Crystal & Symmetry & System & Theory & Tensile surface stress averaged over directions [N/m] \\
\hline
Sc₂Ni₃Pt₃(112) surface & Pmmm, orthorhombic & outermost layer Sc₂Ni₃Pt₃, subsurface Sc₂Ni₃Pt₃ & DFT-r2SCAN & 2.1 \\
TmPd2Si2 & I4/mmm & (001) surface, ending in half a plane of Tm over Si & DFT-r2SCAN & 0.8 \\
AgSnF₅(100) surface & C2/c, monoclinic & outermost layer F, subsurface F and AgSnF & DFT-r2SCAN & 0.2 \\
body-centered cubic tantalum(100) surface & - & outermost layer Ta, subsurface Ta & DFT-r2SCAN & 1.6 \\
Ba₄Ti₃O₁₀(120) surface & Fmm2, orthorhombic & outermost layer a half-occupied layer of O, subsurface BaO, Ti, a half-occupied layer of O, BaO, 2 O, Ti, a half-occupied layer of O and BaO & DFT-r2SCAN & -0.4 \\
ScNi₄Sn(110) surface & F-43m, cubic & outermost layer a half-occupied layer of Ni, subsurface ScNi₂Sn & DFT-r2SCAN & 1.8 \\
YFeSi2 & P21/m & (100) surface, ending in Y over Si & DFT-r2SCAN & 0.5 \\
La₅Rh₄(001) surface & Pnma, orthorhombic & outermost layer 2 La, subsurface 2 La and Rh & DFT-r2SCAN & 1.5 \\